With r2SCAN, we obtain for a hafnium-on-indium substitution next to a gallium-on-indium substitution in bixbyite indium(III) oxide (charge +1, on the In site with 6 O at 2.18 Å and the In site with 6 O at 2.13 to 2.23 Å) (remark: such values missed their lab check) an initial-state O 1s binding-energy shift from the perfect crystal (one atom 3.9 Å from the defect's centre, the higher in value of 2 sorts there) of 0.36 eV.

With r2SCAN, we obtain for a bismuth-on-yttrium substitution in C-type yttria (charge -2, on the Y site with 6 O at 2.25 to 2.33 Å) (remark: such values missed their lab check) an initial-state O 1s binding-energy shift from the perfect crystal (one atom 2.2 Å from the defect's centre) of -0.37 eV, an initial-state O 1s binding-energy shift from the perfect crystal (one atom 2.3 Å from the defect's centre) of -0.30 eV, an initial-state O 1s binding-energy shift from the perfect crystal (one atom 2.5 Å from the defect's centre) of -0.79 eV, an initial-state O 1s binding-energy shift from the perfect crystal (one atom 2.7 Å from the defect's centre) of -0.66 eV, an initial-state O 1s binding-energy shift from the perfect crystal (one atom 3.1 Å from the defect's centre) of -0.94 eV and an initial-state O 1s binding-energy shift from the perfect crystal (one atom 3.4 Å from the defect's centre) of -1.23 eV.

Calculations on a nitrogen-on-oxygen substitution next to a germanium-on-lanthanum substitution in hexagonal lanthana (No. 164) (charge +2, on the O site with 4 La at 2.37 to 2.45 Å) with r2SCAN (remark: such values missed their lab check) yield an initial-state O 1s binding-energy shift from the perfect crystal (one atom 3.7 Å from the defect's centre) of 0.21 eV, an initial-state O 1s binding-energy shift from the perfect crystal (one atom 4.0 Å from the defect's centre) of 0.10 eV and an initial-state O 1s binding-energy shift from the perfect crystal (one atom 4.2 Å from the defect's centre) of -0.13 eV.

Calculations on a lanthanum-on-zirconium substitution next to a germanium-on-zirconium substitution in monoclinic zirconium dioxide (charge -1) with r2SCAN (remark: such values missed their lab check) yield an initial-state O 1s binding-energy shift from the perfect crystal (one atom 4.3 Å from the defect's centre) of -0.42 eV.

With r2SCAN, we obtain for an interstitial hydrogen atom next to a sodium-on-tin substitution in romarchite (tin monoxide) (charge 0) (remark: such values missed their lab check) an initial-state O 1s binding-energy shift from the perfect crystal (one atom 4.6 Å from the defect's centre) of -0.16 eV.